{"formula": "Nb2Ti2CN3", "sg": "Cmmm", "xc": "r2SCAN", "calculated electronic band gap [eV]": 0.00}
{"formula": "Sc2Ge2Te5", "sg": "P-3m1", "case": "(0001) plane strained biaxially by -0.8%", "xc": "rev-vdW-DF2", "calculated electronic band gap [eV]": 0.57}